Compound & Symmetry & Method & ΔEf [eV per atom] \\
\hline
Ac2HfO6Sr & #146 & r2SCAN & -3.57 \\
GeS3Se2Y6 & #12 & r2SCAN & -2.04 \\
Fe2Rh & #164 & r2SCAN & -0.19 \\
AgAu5Mg3 & #193 & r2SCAN & -0.43 \\